DFT results

orthorhombic PbS3O10 in Pbcn, #60 was studied in r2SCAN meta-GGA, where its volume equals 13.7 Å³/atom.

tetragonal Sr2IrCu3Ge4 in P-4m2, #115 was studied in r2SCAN meta-GGA, where its interband ε2 (0.5 eV) equals 52, its interband ε2 (0.75 eV) equals 31, its interband ε2 (1 eV) equals 42, its interband ε2 (1.25 eV) equals 32, its interband ε2 (1.5 eV) equals 18 and its interband ε2 (2 eV) equals 9.5.

Within r2SCAN meta-GGA, rhombohedral Gd6AmO12 in R-3, #148 is found to have a sizes of spin moments (with spin-orbit coupling, Gd) of 6.80 μB and a sizes of spin moments (with spin-orbit coupling, Am) of 3.08 μB.

GdSb in Fm-3m was studied in r2SCAN+rVV10, where its nearest neighbours (Gd–Sb) equals 3.12 Å.

Within r2SCAN meta-GGA, Pb4ZrTi3O12 in I4mm is found to have a mean Bader charge (Pb) of 1.42 e, a mean Bader charge (Zr) of 2.63 e, a mean Bader charge (Ti) of 2.30 e and a mean Bader charge (O) of -1.27 e.

Within r2SCAN meta-GGA, hexagonal LaAgZn3 in P63/mmc, #194 is found to have a mean Bader charge (La) of 1.36 e, a mean Bader charge (Ag) of -0.47 e and a mean Bader charge (Zn) of -0.30 e.

monoclinic MgPuCl6 in C2/m, #12 was studied in r2SCAN+rVV10, where its hole mass (at 13° from [10−1]) equals 1.3 m_e, its hole mass (at 14° from [101]) equals 3.5 m_e and its hole mass (along b) equals 3.9 m_e.

Within r2SCAN meta-GGA, tetragonal Y2Pt3ZnSi4 in P-4m2, #115 is found to have a volume of 17.1 Å³/atom.

Within r2SCAN+rVV10, tetragonal Ra2US6 in P42/nmc, #137 is found to have a sizes of spin moments (with spin-orbit coupling, U) of 1.79 μB and a net spin moment (with spin-orbit coupling) of 1.90 μB per formula unit.

Li2PaGeSe4 in P2/m was studied in r2SCAN meta-GGA, where its magnetisation equals 0.064 T and its spin polarisation at Fermi level equals 100 %.

Within r2SCAN+U, triclinic NiCo3F8 in P1, #1 is found to have an energy of formation of -2.24 eV/atom.

Within r2SCAN meta-GGA, tetragonal BaGa4Sb2O12 in I4/m, #87 is found to have an elastic constant (C11) of 179 GPa, an elastic constant (C12) of 141 GPa, an elastic constant (C13) of 102 GPa, an elastic constant (C33) of 341 GPa, an elastic constant (C44) of 77.1 GPa and an elastic constant (C66) of 59.8 GPa.